First-principles data

DFT-PBEsol gives Ag2HgGeSeTe3 (P1) (remark: doubtful: a label or description may not fit the structure that was computed) a total energy with respect to the Cm configuration with 50% unlike-atom pairs of 0.189 meV atom⁻¹.
HSE06+BSE gives GeS2 (P21/c) a lowest direct exciton binding energy of 0.947 eV and an index of refraction at 589 nm (excitons included) of 2.398. When GeS2 (amorphous) is measured, the refractive index is 2.1635 (at 532 nm).
DFT-r2SCAN predicts that KTi2NbO6 (C2/m) has a me* of 1.29 m₀.
r2SCAN+rVV10 gives Ga2PN (Amm2) a volume of 16.8 Å³/atom.
DFT-HSE06 gives LaBiS (P4/nmm) (remark: doubtful: it includes the strain energy of another functional's geometry) a ΔEf of -1.65 eV per atom.
BEEF-vdW predicts that AgPbTeF (P4/nmm) (remark: doubtful) has a me* of 0.44 m₀.
PET-OMat-S (machine-learned potential) gives Cu2HgGeS2Te2 (C2) (remark: without LO-TO splitting) a highest phonon wavenumber at q = 0 (without LO–TO splitting) of 311 cm-1.
rev-vdW-DF2 gives GaAs5Se6Te3 (P3m1) (biaxially strained by -1.5% in the (0001) plane) an energy relative to the unstrained structure of 3.484 meV atom⁻¹ and a mean in-plane stress σ∥ (positive = tensile) of -1.528 GPa.